Simulation summary

Ba5P2O2 [Ima2] by HSE06 -> calculated least direct gap 1.94 eV, calculated band gap with spin-orbit coupling 1.86 eV
CoAlAm3S7 [P63] by HSE06 -> calculated least direct gap 0.59 eV
KCu2NbSe4 [Ama2] by r²SCAN+rVV10 -> calculated least direct gap 1.61 eV
C10H12S4 [P-1] by HSE06 -> calculated least direct gap 2.56 eV, calculated band gap with spin-orbit coupling 2.42 eV
SnGeTe2 [R3m] by HSE06 -> calculated least direct gap 1.33 eV, calculated band gap with spin-orbit coupling 0.00 eV
Sr2Bi2O5 [Ima2] by HSE06 -> calculated least direct gap 2.82 eV, calculated band gap with spin-orbit coupling 2.14 eV, calculated least direct gap with spin-orbit coupling 2.15 eV
ErMnO3 [P63cm] by HSE06 (remark: 4f levels left out) -> calculated least direct gap 2.64 eV [experimental value: band gap 1.6 eV (hexagonal, approximate value, p-type)]
C10H24AlN3 [P-1] by HSE06 -> calculated least direct gap 5.59 eV, calculated band gap with spin-orbit coupling 5.59 eV
YCu3Te3 [R-3] by HSE06 -> calculated least direct gap 1.79 eV, calculated band gap with spin-orbit coupling 1.05 eV, calculated least direct gap with spin-orbit coupling 1.52 eV [experimental value: YCu3Te3 (trigonal, P-3): band gap 0.72 eV (thermal gap from conductivity)]
La9Ni5O19 [Fmm2] by r²SCAN+U -> calculated least direct gap 0.73 eV
Li2Ba2AsP [P-6m2] by HSE06 -> calculated least direct gap 1.61 eV, calculated band gap with spin-orbit coupling 1.54 eV
Co4InO8 [Cm] by r²SCAN+U -> calculated least direct gap 0.92 eV
CsRb2LiO2 [Pnnm] by HSE06 -> calculated least direct gap 3.19 eV, calculated band gap with spin-orbit coupling 3.04 eV
Cs4AuICl2 [I4/mmm] by HSE06 -> calculated least direct gap 3.91 eV, calculated band gap with spin-orbit coupling 3.68 eV, calculated least direct gap with spin-orbit coupling 3.68 eV
C10H8BrN [P21/c] by r²SCAN+rVV10 -> calculated least direct gap 2.38 eV
C20H10CoN12 [P-1] by HSE06 -> calculated least direct gap 3.56 eV
GaSbO4 [I41md] by HSE06 -> calculated least direct gap 2.84 eV, calculated band gap with spin-orbit coupling 2.84 eV, calculated least direct gap with spin-orbit coupling 2.84 eV
Ba6Te5S [C2/m] by HSE06 -> calculated least direct gap 2.65 eV, calculated band gap with spin-orbit coupling 2.06 eV, calculated least direct gap with spin-orbit coupling 2.45 eV
Gd(BF4)3 [P63/m] by HSE06 -> calculated least direct gap 8.96 eV
LiTaO2 [P63/mmc] by GW (G0W0 from r²SCAN) -> calculated least direct gap 2.84 eV, quasiparticle weight at valence top 0.78, quasiparticle weight at conduction bottom 0.78, calculated band gap with spin-orbit coupling 2.62 eV, calculated least direct gap with spin-orbit coupling 2.62 eV
Na2Tl2PdO6 [C2/m] by r²SCAN -> calculated least direct gap 1.94 eV, calculated band gap with spin-orbit coupling 1.77 eV
Rb4PdSi2O7 [P-1] by r²SCAN -> calculated least direct gap 2.53 eV
AgTeO4 [Cccm] by HSE06 -> calculated least direct gap 1.75 eV, calculated band gap with spin-orbit coupling 1.74 eV
Ag2MgBr4 [I-42m] by HSE06 -> calculated least direct gap 3.49 eV, calculated band gap with spin-orbit coupling 3.43 eV